HSE06 on r2SCAN geometries run on amorphous indium-gallium oxide (2:1 In:Ga), O atom (of those within 4 Å) whose 1s level changes most at an O vacancy holding one H (charge -1; with two electrons trapped on metals) (remark: such values missed their lab check; a learned potential made the glass; most sites may ionize in a larger cell; some sites aren't minima in HSE06; some sites include a lasting rearrangement of the glass; most sites are probably less stable than at charge +1) finished: absolute value of C_Q(¹⁷O), averaged over 23 sites = 4.12 MHz, minimum magnitude of the ¹⁷O quadrupolar coupling constant C_Q over 23 sites = 1.78 MHz, maximum magnitude of the ¹⁷O quadrupolar coupling constant C_Q over 23 sites = 5.65 MHz, ¹⁷O NQCC (C_Q) magnitude scatter (1σ, N = 23 sites) = 1.31 MHz, absolute value of C_Q(¹⁷O), averaged over the 7 sites with 2 In + 1 Ga coordination = 4.70 MHz, absolute value of C_Q(¹⁷O), averaged over the 3 sites with 2 In + 2 Ga coordination = 3.88 MHz